Calculated properties

Within r2SCAN, a Pt4HgZn3(401) slab (Pmmm, #47) is found to have an electron work function of 4.97 eV.
Within HSE06, MgAlIrS4 (Imma) is found to have a calculated electronic band gap of 1.41 eV.
Within r2SCAN, (H3O)2TeCl6 (R-3) is found to have a shear modulus of 5 GPa and an elastic modulus of 12 GPa.
a Sc2In3Al3S12(10-10) slab (P312, #149) was studied in r2SCAN (remark: may be polar), where its γ_surf equals 0.50 J m⁻².
a ZrW2N4(130) slab (Pnnm, #58) was studied in r2SCAN, where its γ_surf equals 2.42 J m⁻².
Within r2SCAN, Al3CrS6 (R3, #146) is found to have a ρ of 3.06 g/cm^3, an energy relative to competing phases of 38 meV/atom and a cohesion energy of 4.37 eV/atom.
MgZr3CN3 (Pm-3m, #221) was studied in r2SCAN, where its plasma energy (minimum over polarisation directions) equals 4.57 eV, its principal plasma energy ratio ħω_p,mid/ħω_p,max equals 1, its fraction of incident solar radiation absorbed by a flat surface equals 60 %, its daylight transmittance at a film thickness of 10 nm equals 71 %, its Q_LSP (−ε′/ε″) at 633 nm equals 0.00 and its reflectance at 633 nm equals 16 %.
Within AMSET (on r2SCAN's bands), Rb2MgH4 (I4/mmm) (wavelength: 248, thickness: 2000, diameter: 50, bias: 3, gap: HSE06, bands: semilocal) is found to have an electron mobility in the photodiode of 268.4 cm²/(V s) and a photodiode hole mobility μ_h of 27.2 cm²/(V s).